Computed values

crystal & space group & case & method & remark & result \\
\hline
C1 Zr2 & #166 & - & LDA & doubtful: it includes the strain energy of another functional's geometry & energy of formation -0.66 eV per atom \\
Ba1 Cu2 Rh1 & #160 & Cs$_{Ba}$, on 1 of 8 sublattice sites & r²SCAN & - & lattice constant a 4.312 Å; lattice constant c 16.42 Å; mean distance from the doped site to its 2 nearest neighbours 3.097 Å; change in volume per atom 1.193 % \\
In2Ga3Al3N8 & R3m & - & PBEsol & - & shear modulus (Hill average) 144.8 GPa; Young's modulus (Hill average) 358.0 GPa; elastic constant C11 448.5 GPa; elastic constant C12 135.0 GPa \\
Ag1 Cu1 Sr1(100) slab & #119 & 4.3 Å thick & HISS & doubtful: it includes the strain energy of another functional's geometry & surface energy 0.72 J/m² \\
Ag1 Ba1 In1 P2 & #12 & neutral Vac$_{In}$, 30-atom cell, μ$_{i}$ = μ$_{i}$(pure element) & HSE06 & doubtful: it includes the strain energy of another functional's geometry & defect formation energy 2.82 eV \\
Ir1 Ti1 V2(110) slab & #40 & 9.8 Å thick & r²SCAN & - & density of states within about 0.2 eV of the Fermi level 1.051 states/eV per atom \\
Ge1 O4 V1(110) slab & #109 & 6.6 Å thick & LDA+U & - & electron affinity 5.69 eV \\
Al1 In5(100) slab & #65 & 10.1 Å thick & r2SCAN+SOC & - & surface energy 0.31 J/m² \\
Al2 Au1 Ti1 & #123 & neutral Vac$_{Ti}$, 32-atom cell, μ$_{i}$ = μ$_{i}$(pure element) & r²SCAN & - & defect formation energy 1.92 eV \\
Na4 Np1 O5 & #87 & N$_{O}$ (6-fold site), on 1 of 15 sublattice sites & HSE06 & - & computed gap between filled and empty levels 0.179 eV; net spin moment of the cell 2 μB; largest spin moment on one atom 0.983 μB \\
Al4 Cu1 Mo1(101) slab & #123 & 10.1 Å thick & PBEsol & - & density of states within about 0.2 eV of the Fermi level 0.655 states/eV per atom \\
Cs2 Ge1 P2 & #72 & - & HSE06 & - & computed widest gap near the Fermi level 1.928 eV; computed gap between filled and empty levels 1.928 eV \\
Nb1 Ru3 Si2 & #123 & Mn$_{Ru}$ (13-fold site), on 1 of 12 sublattice sites & SOGGA & - & density of states within about 0.4 eV of the Fermi level 0.572 states/eV per atom \\
Nb3V2Tl & Cmmm & - & PBEsol+DMFT & - & largest lasting moment of a d shell in the paramagnet 0.312 μB; largest instantaneous moment of a d shell 1.838 μB; mass enhancement of the quasiparticles 1.247 \\
Ga1 Ir1 Zr4 & #124 & neutral Vac$_{Ga}$, supercell of 24 atoms & r²SCAN & - & density of states within about 0.4 eV of the Fermi level 1.138 states/eV per atom \\
AsSeCl & P3m1 & - & r2SCAN+D3(BJ) & - & bulk modulus 31 GPa \\
Au1 Pd2 Te6 & #162 & neutral H$_{i}$, supercell of 27 atoms & r²SCAN & - & largest shift of a host atom 0.460 Å \\
O4 Rb2 Te1 & #139 & neutral Vac$_{Rb}$, supercell of 35 atoms & r2SCAN+D3(BJ) & - & net spin moment of the cell 1 μB; largest spin moment on one atom 0.065 μB \\
Ga2 O1 Ti6 & #225 & - & PBEsol & - & energy of formation -0.95 eV per atom \\
Ge7 Ta10 & #162 & Sn$_{Ge}$ (6-fold site), on 1 of 14 sublattice sites & r²SCAN & - & substitution energy 2.50 eV \\
La2 Ni2 Sn1(100) slab & #127 & 11.2 Å thick & HSE12 & doubtful & work function 2.29 eV \\
C1 Ga1 Zr2(11$\bar{2}$0) slab & #160 & 4.9 Å thick & r²SCAN & - & density of states within about 0.2 eV of the Fermi level 0.709 states/eV per atom \\
At6 Fr2 Li1 Y1 & #139 & Te$_{At}$, on 1 of 18 sublattice sites & BEEF-vdW & doubtful: it includes the strain energy of another functional's geometry & substitution energy 1.78 eV \\
VW2CN2 & P-6m2 & Mo substituting for W, 1 in 8 & HSE06 & - & density of states within about 0.4 eV of the Fermi level 0.281 states/eV per atom \\